Task: estimate the HSE06 result for Li<sub>2</sub>AgAsS<sub>4</sub> [No. 121] ((100)-plane biaxial strain: +3%).
Answer: calculated smallest direct gap 2.844 eV